According to HISS+SOC, sulfur at the selenium position (S_Se) (site 2 of 3) in Pb4SnSe5 (space group R-3m, no. 166) (5% S doping) has a calculated highest occupied to lowest unoccupied eigenvalue gap of 0.074 eV.
According to DD-RSH-CAM, bismuth at the silicon position (Bi_Si) (site 1 of 2) in kyanite (Al2SiO5) (space group P-1, no. 2) (1 out of 4) has a calculated highest occupied to lowest unoccupied eigenvalue gap of 3.447 eV, a total spin moment ms of the cell of 1 μB and a highest spin magnetic moment among all atomic sites of 0.298 μB.
At the DD-RSH-CAM level, P substituting for O (site 1 of 3) in NaPb2O6I (space group P21/c) (1 in 24) shows a calculated highest occupied to lowest unoccupied eigenvalue gap of 2.101 eV, a total spin moment ms of the cell of 1 μB and a highest spin magnetic moment among all atomic sites of 0.424 μB.
According to HSE06 hybrid DFT, copper at the cadmium position (Cu_Cd) (site 3 of 3) in ordered Cd0.6Hg0.4Se (space group R3m, no. 160) (16.7% Cu doping) has a calculated highest occupied to lowest unoccupied eigenvalue gap of 0.000 eV.
At the r2SCAN+D3(BJ) level, Bi substituting for S (4-fold site) in AgAlS2 (space group P3m1) (25% Bi) shows a calculated highest occupied to lowest unoccupied eigenvalue gap of 0.000 eV.
At the r2SCAN+rVV10 level, C (space group P6/mmm) shows a calculated highest occupied to lowest unoccupied eigenvalue gap of 0.000 eV.
According to HSE06+D3(BJ), phosphorus at the selenium position (P_Se) (site 5 of 5) in ordered GaTe0.375Se0.625 (space group P3m1, no. 156) (20% P doping) has a calculated highest occupied to lowest unoccupied eigenvalue gap of 0.000 eV.
At the HSE06 hybrid DFT level, antimony at the selenium position (Sb_Se) in ordered Sn0.5Ge0.5Se0.5Te0.5 (space group Cm, no. 8) (1 out of 9) shows a calculated highest occupied to lowest unoccupied eigenvalue gap of 0.000 eV.
According to r2SCAN meta-GGA, a neutral vacant antimony site (Va_Sb) (site 2 of 6) in In4Al3AsSb6 (space group P1, no. 1) (28-atom supercell) has a calculated highest occupied to lowest unoccupied eigenvalue gap of 0.000 eV.
At the SOGGA level, cadmium at the mercury position (Cd_Hg) (next to 4 Te) in ordered HgSe0.5Te0.5 (space group R3m, no. 160) (1 out of 16) shows a calculated highest occupied to lowest unoccupied eigenvalue gap of 0.000 eV.
At the r2SCAN+rVV10 level, vanadium at the titanium position in Cs2TiP2 (space group Ibam, no. 72) (1 out of 6) shows a calculated highest occupied to lowest unoccupied eigenvalue gap of 0.134 eV.
According to DD-r2SCANH, neutral antisite selenium on the tungsten sublattice (Se_W) (next to 3 S and 3 Se) in ordered WS0.5SeTe0.5 (space group P3m1, no. 156) (24-atom supercell) (remark: doubtful: the k-points may have missed a band edge, or a crossing of bands) has a calculated highest occupied to lowest unoccupied eigenvalue gap of 0.610 eV.
At the rMS-RPBEl level, Sr4RuGaO8 (space group Cmmm, no. 65) (remark: not the ground state) shows a calculated highest occupied to lowest unoccupied eigenvalue gap of 0.690 eV.
At the DFT (PBEsol) level, mercury at the indium position (Hg_In) in ordered AgInSe0.5Te1.5 (space group C2, no. 5) (1 out of 8) shows a calculated highest occupied to lowest unoccupied eigenvalue gap of 0.000 eV.
At the CAM-B3LYP level, bismuth at the selenium position (Bi_Se) (site 2 of 2) in SeO2 (space group Pmc2_1, no. 26) (1 out of 8) shows a calculated highest occupied to lowest unoccupied eigenvalue gap of 5.216 eV, a total spin moment ms of the cell of 1 μB and a highest spin magnetic moment among all atomic sites of 0.704 μB.
At the BLYP level, titanium at the manganese position (Ti_Mn) in MgMn2O4 (space group Fddd, no. 70) (1 out of 8) shows a calculated highest occupied to lowest unoccupied eigenvalue gap of 0.049 eV.
At the HSE06 hybrid DFT level, chlorine at the oxygen position (Cl_O) (next to 1 Mg and 2 Ni) in Mg2Ni3O8 (space group C2/m, no. 12) (1 out of 16) shows a calculated highest occupied to lowest unoccupied eigenvalue gap of 0.021 eV, a total spin moment ms of the cell of 1 μB and a highest spin magnetic moment among all atomic sites of 0.641 μB.
According to DFT (PBEsol), RaGaAs (space group P3m1, no. 156) has a calculated highest occupied to lowest unoccupied eigenvalue gap of 0.000 eV.
According to HSE06 hybrid DFT, a neutral Si vacancy (site 5 of 6) in SnSi6 (space group C2/m) (42-atom cell) has a calculated highest occupied to lowest unoccupied eigenvalue gap of 0.000 eV.
At the HSE06 hybrid DFT level, a neutral vacant indium site (Va_In) (site 3 of 3) in In6AlSb7 (space group Imm2, no. 44) (28-atom supercell) shows a calculated highest occupied to lowest unoccupied eigenvalue gap of 0.000 eV.
At the r2SCAN-L level, arsenic at the tellurium position (As_Te) (3-fold site) in AgInZrTe3 (space group P-1, no. 2) (1 out of 18) shows a calculated highest occupied to lowest unoccupied eigenvalue gap of 0.000 eV.
According to r2SCAN meta-GGA, aluminum at the cadmium position (Al_Cd) (next to 1 S and 3 Te) in ordered Cd0.25Zn0.75S0.75Te0.25 (space group P3m1, no. 156) (1 out of 6) has a calculated highest occupied to lowest unoccupied eigenvalue gap of 0.000 eV.
According to HSE06+D3(BJ), ordered HfS0.25Se0.25Te1.5 (space group Pm, no. 6) (remark: doubtful: the result may have an error that comes from the set-up or the analysis) has a calculated highest occupied to lowest unoccupied eigenvalue gap of 0.000 eV.
At the r2SCAN meta-GGA level, Sb substituting for Te in CdHg2Se2Te (space group Cm) (1 in 6) shows a calculated highest occupied to lowest unoccupied eigenvalue gap of 0.000 eV.